Calculated properties

1. Ta<sub>2</sub>Mo<sub>5</sub>(0001) [R-3m], 19.3 Å thin film: GGA-PBEsol work function 4.0 eV